{"compound": "Ag3AuS2", "space_group": "C2/c", "system": "neutral Ag vacancy (12-fold site), 24-atom cell", "method": "LAK", "calculated max. energy gap near E_F [eV]": 1.549, "calculated energy gap between occupied and unoccupied states [eV]": 0.000}
{"compound": "orthorhombic ZnInNO", "space_group": "#26", "system": "Cd dopant on an In site (Cd_In), 1 in 8", "method": "r²SCAN", "remark": "doubtful: the moment doesn't fit the electron count, so bands are partly filled on this k-mesh", "total magnetic moment per cell [μ_B]": 0.775, "largest local magnetic moment (spin contribution) [μ_B]": 0.167}
{"compound": "trigonal V3WAl2C2", "space_group": "#156", "system": "Mo dopant on a vanadium site (Mo_V) (site 3 of 3), 1 in 12", "method": "TM", "density of states within about 0.4 eV of the Fermi energy [states/eV per atom]": 0.564}
{"compound": "hexagonal CrNi5", "space_group": "#189", "method": "PBEsol", "magnetic moment [μB/atom]": 0.13}
{"compound": "rhombohedral Sc4InAl2N7", "space_group": "#166", "system": "Zn dopant on an Al site (Zn_Al), 25% Zn", "method": "r²SCAN", "remark": "doubtful: the cells may differ in a second way, such as a distortion that only some of them made, so their differences needn't come from the stated change", "change in cell volume per atom [%]": 2.588}
{"compound": "cubic ScCu5", "space_group": "#216", "system": "Lu dopant on a Sc site (Lu_Sc), 1 in 4", "method": "r²SCAN", "ΔE_sub [eV]": -0.10}
{"compound": "trigonal Sc6Sn2Ge", "space_group": "#157", "system": "neutral Sn-on-Sc antisite defect (Sn_Sc) (12-fold site), 27-atom cell, from the pure elements", "method": "PBEsol", "defect formation enthalpy ΔH_f [eV]": 0.11}
{"compound": "Ta4AlC3", "space_group": "P63/mmc", "system": "Fe substituting for Ta (3-fold site), 4.17% Fe", "method": "r²SCAN", "density of states within about 0.4 eV of the Fermi energy [states/eV per atom]": 0.288}
{"compound": "B1 HfN", "system": "Zr dopant on a Hf site (Zr_Hf), 1 in 27", "method": "HSE06", "ΔE_sub [eV]": -0.24}
{"compound": "triclinic Sc8RuCu2", "space_group": "#2", "method": "optB86b-vdW", "density of states within about 0.4 eV of the Fermi energy [states/eV per atom]": 0.873}
{"compound": "alpha-WB", "space_group": "I41/amd", "system": "(100) surface, 7.8 Å film", "method": "HSEsol", "density of states within about 0.2 eV of the Fermi energy [states/eV per atom]": 0.438}
{"compound": "orthorhombic Nb4Mn3Fe", "space_group": "#47", "system": "neutral Fe-on-Nb antisite defect (Fe_Nb) (next to 4 Fe and 4 Mn), 32-atom cell", "method": "PBEsol", "density of states within about 0.4 eV of the Fermi energy [states/eV per atom]": 0.681, "spin polarization near the Fermi level [%]": 12.07, "total magnetic moment per cell [μ_B]": 6.143, "largest local magnetic moment (spin contribution) [μ_B]": 2.813}
{"compound": "Ta2NbWCo8", "space_group": "P3m1", "system": "neutral Co vacancy (site 1 of 4), 36-atom cell, from the pure elements", "method": "PBEsol", "defect formation enthalpy ΔH_f [eV]": 2.33}
{"compound": "Sc2S2Se", "space_group": "Immm", "system": "(100) surface, 14.9 Å film", "method": "PBEsol", "EA [eV]": 4.07}
{"compound": "tetragonal BaGa", "space_group": "#139", "system": "(100) surface plane, 11.0 Å film", "method": "r²SCAN", "surface energy γ [J m-2]": 0.67}
{"compound": "trigonal In4Au3SnBi", "space_group": "#156", "system": "Ga dopant on an In site (Ga_In) (site 4 of 4), 1 in 16", "method": "HSE06", "ΔE_sub [eV]": 0.22}